- zincblende beryllium sulfide, substitutional Br on the S site (Br_S), 3.7% Br: PBEsol (remark: doubtful) net spin magnetisation per cell 0.228 Bohr magnetons, largest on-site spin moment 0.004 Bohr magnetons
- 1T-VS2 [P-3m1]: HSE06+D3(BJ) DOS near EF (about ±0.4 eV) 0.056 states/eV per atom, spin polarisation of the electronic states near the Fermi level 42.50 %, largest on-site spin moment 1.137 Bohr magnetons
- PbPo (lead polonide) [#225], (001) facet, 9.9 Å film: rVV10 ionisation energy 4.60 eV
- MnCr₂TaO₈, (010) thin film, about 10 Å thick (on the ordered crystal's own axes), with S for the outermost O: r²SCAN (remark: doubtful: the cells may differ in a second way, such as a distortion that only some of them made, so their differences needn't come from the stated change) work function φ 5.80 eV
- B₈P₂As₂BiSb₃ [#6]: PET-OMAD-S (machine-learned potential) formation energy per atom 0.24 eV per atom
- Al₂NP [#115], substitutional Ge on the N site (Ge_N), 1 in 8: r²SCAN (remark: doubtful) energy of substitution 2.91 eV
- FrK₂CrO₄(100) surface [#121], 6.4 Å film: r²SCAN nearest-neighbor distance averaged over all atoms 2.055 Å, distance between the top and bottom atomic planes of the slab 5.531 Å, separation of the closest pair of atoms 1.675 Å
- Hf₂CrIn [#123], neutral vacancy on the Cr sublattice (V_Cr), 32-atom cell: HSE06 DOS near EF (about ±0.4 eV) 0.412 states/eV per atom